Simulation summary

[Cu(CH4N2S)(H2O)3]⁺ dissolved in water, distorted tetrahedral, singlet, ligand bound by 1 S; ligand, in any protonation state: thiourea
functional: B3LYP-D4/C-PCM with no outer waters
distance between copper and the coordinating sulfur of the ligand: 2.225 Å
r_min(Cu–O_water): 2.136 Å
longest Cu–O(H2O) bond: 2.273 Å